{"compound": "CoFe2Zr3", "space_group": "#65", "method": "r²SCAN", "average imaginary part of the interband relative permittivity (800–2500 nm)": 18}
{"compound": "PdPt", "space_group": "#141", "method": "r²SCAN", "average imaginary part of the interband relative permittivity (800–2500 nm)": 64}
{"compound": "InRhSm", "space_group": "#189", "method": "r²SCAN", "average imaginary part of the interband relative permittivity (800–2500 nm)": 44}
{"compound": "HfRh3Ti2", "space_group": "#123", "method": "r²SCAN", "average imaginary part of the interband relative permittivity (800–2500 nm)": 40}
{"compound": "FLaPRu", "space_group": "#129", "method": "r²SCAN", "average imaginary part of the interband relative permittivity (800–2500 nm)": 5.9}
{"compound": "ordered SrSn0.5Ge0.5", "space_group": "#38", "method": "r²SCAN", "average imaginary part of the interband relative permittivity (800–2500 nm)": 6.5}
{"compound": "Cu4MoPd5", "space_group": "#123", "method": "r²SCAN", "average imaginary part of the interband relative permittivity (800–2500 nm)": 50}
{"compound": "SrTiPt2Zn", "space_group": "I-4m2", "method": "r²SCAN", "average imaginary part of the interband relative permittivity (800–2500 nm)": 28}
{"compound": "Pd6GaGe", "space_group": "P4/mmm", "method": "r²SCAN", "average imaginary part of the interband relative permittivity (800–2500 nm)": 35}
{"compound": "Cu2Pd5Ti5", "space_group": "#12", "method": "r²SCAN", "average imaginary part of the interband relative permittivity (800–2500 nm)": 43}
{"compound": "D022-Al3Sc", "space_group": "#139", "method": "r²SCAN", "average imaginary part of the interband relative permittivity (800–2500 nm)": 25}
{"compound": "BiNi2S", "space_group": "#51", "method": "r2SCAN+rVV10", "average imaginary part of the interband relative permittivity (800–2500 nm)": 20}